DFT results

| compound | system | method | remark | result |
|---|---|---|---|---|
| O_Si defect 0.5 Å beneath the Si/Ti-terminated (131) surface of C54 TiSi<sub>2</sub> | cell edges a₀ < b₀ < c₀, O sits off the site in the optimized structure | rev-vdW-DF2 | this method missed its lab check on pure metals | reaction energy for substituting O for Si, consuming H<sub>2</sub>O(g) and releasing H<sub>2</sub>(g) and Si(s) -0.16 eV; energy change on moving the impurity to this site from an equivalent site 4.6 Å below the surface -1.86 eV |
| wurtzite AlN | magnesium substitutional on aluminum (Mg<sub>Al</sub>), most favourable atomic arrangement for each defect charge | HSE | not checked against measurements | change in defect formation energy at -1.5% volumetric strain under hydrostatic deformation, charge state 0 106 meV; change in defect formation energy at +1.5% volumetric strain under hydrostatic deformation, charge state 0 -107 meV; ΔE<sub>form</sub> (-2% biaxial strain, (001) plane, q = 0) 344 meV; ΔE<sub>form</sub> (+2% biaxial strain, (001) plane, q = 0) -355 meV; formation energy change ΔE<sub>form</sub> of the defect in charge state 0 (uniaxial stress ∥ [100], -1% strain) 61 meV; formation energy change ΔE<sub>form</sub> of the defect in charge state 0 (uniaxial stress ∥ [100], +1% strain) -64 meV |
| hydroxylated monoclinic HfO2(-111), with 2.3 terminal OH and 2.3 bridging OH per nm² | C atom (in C5H9O2; bonded to 4 C) of reacted tBuCOOH (split into C5H9O2 (on Hf) and H (on O)), coverage 0.76 per nm² | HSE06 ΔSCF on r²SCAN+rVV10 geometries | not checked against measurements; other products may be lower | core-level C 1s binding-energy shift (relative to C bonded to 4 C in gaseous tBuCOOH) -0.68 eV |
| β-phase Si<sub>3</sub>N<sub>4</sub> (0001) surface with areal densities of 6.0 NH<sub>2</sub>/nm² and 6.0 NH/nm² | band of the N-H stretch of weakly hydrogen-bonded NH bonded to Hf and Si (one mode per cell) at the reacting site after the step N-H* + Hf(NMe2)4 → N-Hf(NMe2)3* + HNMe2, simulation cell of 1.5 nm² | GGA-PBEsol | the product may have lower forms | average length of the stretching bonds 1.025 Å |
| baddeleyite (ZrO<sub>2</sub>) | cobalt substitutional on zirconium (Co<sub>Zr</sub>) | HSE | this method missed its lab check on levels | emission linewidth at 300 K for electron capture by the -1 charge state 0.67 eV |
| gas-phase reaction Si(NMe2)2(OH)2 → Si(NMe2)2(OH) + OH | - | PBE0-D3(BJ) | - | reactant Si-O distance to the leaving group 1.651 Å; total Wiberg-Mayer bond order to the leaving ligand 0.76; relaxed force constant (1/compliance constant) of the scissile bond 440 N/m; net Bader charge on the leaving group in the reactant -0.83 e; electronic bond dissociation energy without fragment relaxation 554 kJ/mol |
| NH3 adsorbed on Al-terminated Al3Ti(110) | - | optB88-vdW//rev-vdW-DF2 | the same calculation in rev-vdW-DF2 missed its lab check on binding energies | adsorption Gibbs free energy ΔG<sub>ads</sub>(T, p) at T = 200 °C and p = 10 Pa, harmonic approximation 0.25 eV; adsorption Gibbs free energy ΔG<sub>ads</sub>(T, p) at T = 300 °C and p = 10 Pa, harmonic approximation 0.46 eV; adsorption Gibbs free energy ΔG<sub>ads</sub>(T, p) at T = 400 °C and p = 10 Pa, harmonic approximation 0.67 eV |
| the aqueous cleavage of the Si-C bond of Si(OH)3-CH2NH2 (a cluster model of a low-k film, as made or after a plasma) by acid hydrolysis with H3O⁺ | 3 further explicit waters, etchant at 1 mol/L, associative path | DLPNO-CCSD(T)/CBS//B3LYP-D4 plus ωB97M-V/SMD solvation | this method missed its lab check; the change with temperature is unreliable | lg(k/s⁻¹) per bond from Eyring theory at 80 °C and c(etchant) = 1 mol/L -11.8; lg(k/s⁻¹) per bond from Eyring theory at 160 °C and c(etchant) = 1 mol/L -7.4 |
| interstitial H near the interface of SiO2 on Si(001) under 1.5% biaxial compression | 8.3 Å into the Si from interface 1, bonded to 2 Si at charge +1, bonded to 1 Si at charge -1, Fermi level at the VBM of Si, against H2 molecules | HSE | one site in one model; not checked against measurements | formation energy for a defect charge of +1 1.01 eV; formation energy for a defect charge of 0 1.80 eV; formation energy for a defect charge of -1 2.34 eV |
| gaseous SiH(OEt)3 | name: triethoxysilane | ωB97M-V without VV10//ωB97X-D3(BJ) | - | molecular dipole moment 1.56 D |
| a-InGaZnO<sub>4</sub> at a low density of 5.53 g/cm³ | O atom (bonded to 1 In, 1 Ga and 1 Zn; 2.79 Å from the defect) at an O vacancy (charge +2; the missing O was bonded to 1 In, 2 Ga and 1 Zn; nearest metals In at 2.4 Å, Ga at 2.5 Å, Zn at 2.5 Å, Ga at 2.7 Å and Ga at 3.3 Å) | LAK on r²SCAN geometries | such values missed their lab check; a learned potential made the glass | electric quadrupole coupling constant C_Q of the O-17 nucleus 4.61 MHz |
| In-Ga-Zn oxide (amorphous, 1:2:1 metal atomic ratio) | O atom (bonded to 1 In, 1 Ga and 1 Zn; 3.55 Å from the defect) at an O vacancy holding one H (charge -1; as H on metal; the missing O was bonded to 1 In, 2 Ga and 1 Zn; nearest metals Ga at 1.6 Å, In at 1.8 Å, Ga at 2.1 Å, Zn at 2.6 Å and Zn at 3.6 Å) | LAK on r²SCAN geometries | such values missed their lab check; a learned potential made the glass; metals trap two of the electrons, and in HSE06 such forms are almost never as stable as charge +1; the sign means little, as η is near 1 | electric quadrupole coupling constant C_Q of the O-17 nucleus -3.97 MHz |
| a 3-layer stack of WS2 in AbA BaB AbA stacking | sites lettered from the bottom, anions in capitals | LDA | not checked against measurements | unit-cell parameter frozen at the single-layer value 3.131 Å; potential step (top vacuum minus bottom vacuum) 0.0 mV; vertical 2D polarization (up is positive) 0.000 pC/m |
| gas-phase reaction SiHMe(OEt)2 → Si(OEt)2 + CH4 | - | PBE0-D3(BJ) | - | ΔrH(298 K) 135.3 kJ/mol; reaction entropy at 298 K and 1 bar 141 J/(mol K) |
| TaNI_ad → TaI_ad + N_ad on TaN(10-11) (ε phase, N termination) | - | optB88-vdW//rev-vdW-DF2 | the same calculation in rev-vdW-DF2 missed its lab check; the saddle has no imaginary mode on a rigid slab | activation energy (E<sub>a</sub>) relative to the adsorbed reactant state 1.33 eV |
| amorphous sp² network of BN | one NH3 molecule, saddle point at a single cell's diffusion bottleneck, in an B6N6 ring, centered 1.88 Å from the closest atom of the guest-free glass, closest contact d(H–N) = 1.82 Å | r²SCAN+rVV10 | the glass is a bond-switching model; for the intact gas, which may also react with the glass; a lower path may be missing | net Bader charge on the molecule 0.07 e; maximum intramolecular bond distance 1.015 Å; largest shift in position of a host atom 0.49 Å; strain energy stored in the glass 1.66 eV |